Calculated properties

crystal & symmetry & theory & static dielectric constant ε_0 \\
\hline
Li6Cl2IBr3 & P1 & DFT-r2SCAN & 4.8 \\